Q: What does HSE06 hybrid DFT give for the neutral v_{S} defect in Cs4 S1 Se1 (R-3m) (24-atom supercell, referenced to the pure elements) (remark: doubtful: it includes the strain energy of another functional's geometry)?
A: The formation enthalpy is 3.92 eV.

Task: estimate the BEEF-vdW result for Mo1 Ta1 W6 (Cmmm).
Answer: D(E) averaged from about 0.4 eV below to about 0.4 eV above E_F 0.414 states/eV per atom